GGA-PBEsol predicts that the band of the antisymmetric deformation of CH3 bonded to O (6 modes per cell) at the reacting site before the step O-Hf(OMe)3* + H2O → O-Hf(OH)(OMe)2* + MeOH (earlier: Hf(OMe)4 monomer binds at O-H and loses OMe as MeOH) on Q³ α-cristobalite SiO2(101) surface (4.9 SiOH nm⁻²) (1.6 nm² cell) (remark: such values missed their lab check in r2SCAN+rVV10) has an intensity-weighted centroid of the harmonic frequencies of 1423 cm⁻¹.
rev-vdW-DF2 predicts that the band of the C-C stretch of CH3 bonded to C (one mode per cell) at the reacting site after the step O-H* + ZnEt2 → O-ZnEt* + C2H6 on amorphous InGaZnO4 with a surface OH density of 6.9 nm⁻² (1.2 nm² cell) (remark: such values missed their lab check in r2SCAN+rVV10; one small patch, and a learned potential made the glass; the product may have lower forms) has an ω_harm of 998 cm⁻¹.